DFT results

Q: What does r²SCAN+rVV10 give for an α-In2Se3-type Al2Se2Te monolayer ordered Se-Al-Te-Al-Se upward (fixed-lattice homogeneous switching) (remark: not checked against measurements; the gap closes away from the polar form, so it's sensitive to the k-mesh)?
A: The polarisation reversal barrier is 66.55 meV per 5-atom cell.